{"compound": "SrAl2As2O7", "space_group": "R32, no. 155", "method": "r²SCAN", "formation energy per atom [eV per atom]": -2.53}
{"compound": "Tl3ZrSb3S8", "space_group": "R-3m, no. 166", "method": "r2SCAN+rVV10", "formation energy per atom [eV per atom]": -0.67}
{"compound": "post-aragonite BaCO3", "method": "r²SCAN", "formation energy per atom [eV per atom]": -2.40, "experimental value": "BaCO3 (witherite, Pnma): formation enthalpy = -291.3 kcal/mol (single crystal, 298 K)"}
{"compound": "SrGe2F6", "space_group": "C2/m, no. 12", "method": "r2SCAN+rVV10", "formation energy per atom [eV per atom]": -2.91}